Calculations on the (112̄0) facet of ZnSiN₂ (zinc silicon nitride) in R3m, No. 160 (film 6.2 angstroms in thickness) with GGA-PBE yield a calculated band gap of 1.41 eV.